DFT results

amorphous Ga-Zn oxide (Ga:Zn = 1:1), Ga atom (neighbours O at 1.80, 1.83 and 1.87 Å; nearest metal Zn at 2.65 Å; 1.49 Å from the defect) with the most spin in its sphere at an O vacancy (charge +1; the missing O was bonded to 1 Ga and 2 Zn; nearest metals Ga at 1.5 Å, Zn at 2.1 Å, Zn at 2.2 Å, Ga at 2.9 Å and Ga at 3.2 Å) by LAK on r²SCAN geometries (remark: not checked against measurements; a learned potential made the glass; the isotropic part lacks core polarization; this form is never the stable one in HSE06) => isotropic ⁶⁹Ga hyperfine coupling 1123 MHz, principal ⁶⁹Ga hyperfine value (smallest in size) 1058 MHz, principal ⁶⁹Ga hyperfine value (middle in size) 1065 MHz, principal ⁶⁹Ga hyperfine value (largest in size) 1246 MHz
amorphous gallium zinc oxide with an atomic Ga:Zn ratio of 5:1, Ga atom (neighbours O at 1.81, 1.84, 1.86 and 1.87 Å; nearest metal Ga at 3.05 Å; 2.39 Å from the defect) at interstitial H (charge 0; as H on metal; nearest metals Ga at 2.0 Å, Ga at 2.4 Å, Ga at 2.9 Å, Ga at 3.0 Å and Ga at 3.0 Å) by HSE06 on r²SCAN geometries (remark: a learned potential made the glass; this method's Ga and In couplings were 30 to 70% too small in two measured radicals; the isotropic part lacks core polarization; this form is never the stable one in HSE06) => isotropic ⁶⁹Ga hyperfine coupling -37.8 MHz, principal ⁶⁹Ga hyperfine value (smallest in size) -36.6 MHz, principal ⁶⁹Ga hyperfine value (middle in size) -37.9 MHz, principal ⁶⁹Ga hyperfine value (largest in size) -38.9 MHz
amorphous indium gallium oxide with an atomic In:Ga ratio of 1:5, Ga atom (neighbours O at 1.85, 1.86, 1.90 and 1.92 Å; H at 2.06 Å; nearest metal Ga at 3.00 Å; 2.06 Å from the defect) at an O vacancy holding two H (charge +1; as two H on metals; the missing O was bonded to 1 In and 3 Ga; nearest metals Ga at 2.1 Å, Ga at 2.3 Å, In at 2.3 Å, Ga at 2.9 Å and In at 3.6 Å) by HSE06 on r²SCAN geometries (remark: a learned potential made the glass; the structure isn't a minimum in HSE06; this method's Ga and In couplings were 30 to 70% too small in two measured radicals; the isotropic part lacks core polarization; this form is never the stable one in HSE06) => isotropic ⁶⁹Ga hyperfine coupling -121 MHz, principal ⁶⁹Ga hyperfine value (smallest in size) -101 MHz, principal ⁶⁹Ga hyperfine value (middle in size) -129 MHz, principal ⁶⁹Ga hyperfine value (largest in size) -133 MHz
amorphous InGaZnO₄ generated with a cooling rate of 270 K/ps, metal with the most spin at an O vacancy (charge +1) by LAK on r²SCAN geometries (remark: not checked against measurements; a learned potential made the glass; the isotropic part lacks core polarization; such forms are almost never the stable ones; some sites may ionize in a larger cell; some sites aren't minima in HSE06; some sites ionize in HSE06) => isotropic ⁶⁹Ga hyperfine coupling (mean over 12 sites where that is Ga) 1614 MHz, isotropic ⁶⁹Ga hyperfine coupling (lowest of 12 sites where that is Ga) 913 MHz, isotropic ⁶⁹Ga hyperfine coupling (highest of 12 sites where that is Ga) 3119 MHz, scatter (1σ) of the isotropic ⁶⁹Ga hyperfine coupling (over 12 sites where that is Ga) 669 MHz